DFT results

rev-vdW-DF2//r²SCAN+rVV10 predicts that the reaction [C2H3O2]* + WF6 → F* + [C2H3O2]WF5 at a full inhibitor layer of acetic acid (bound by AcOH + OH* → C2H3O2* + H2O; 3.4 per nm²), less one molecule per cell, on amorphous SiO2 with 4.1×10¹⁴ OH/cm² (1.45 nm² of surface per supercell) (remark: not checked against measurements; one patch of a glass that a learned potential made; the slab has a lower form) has an E(adsorbed products) − E(separated reactants) of -0.77 eV and an overall energy change of reaction from isolated reactants to isolated products of 0.04 eV. optB88-vdW//rev-vdW-DF2 gives the reaction HF* → F* + H* on Rh(111) precovered with 13.9 F per nm² (1.01 nm² cell) (remark: the same calculation in rev-vdW-DF2 missed its lab check on clean surfaces' barriers; an adsorbed atom has sunk below the surface; the products may have a lower form, or attract; the top lies below the separated reactants or products) an Ea,rev (from separately adsorbed products) of -0.11 eV. ωB97M-V//ωB97X-D3(BJ) predicts that the gas-phase dissociation CF3CH2OH⁺ → OCH2CF3⁺ (rearranged) + H (parent molecule: 2,2,2-trifluoroethanol) (remark: not checked against measurements) has an energy change on dissociation at 0 K of 1.31 eV. r²SCAN on r²SCAN+rVV10 geometries gives a surface Ru atom (bonded to 6 Al and 4 Ru, and to S of the adsorbate; 0.1 Å above the adsorbate-free surface's top heavy atom) beside reacted BuSH (split into C4H9S (on Ru) and H (on Ru)) on bare, unpassivated (110) RuAl (at a coverage of 1.00/nm²) (remark: other products may be lower) a Bader atomic charge q(Ru) in the electronic ground state of -1.50 e and an atoms-in-molecules (AIM) charge on Ru with the core vacancy present and its charge counted of -1.39 e.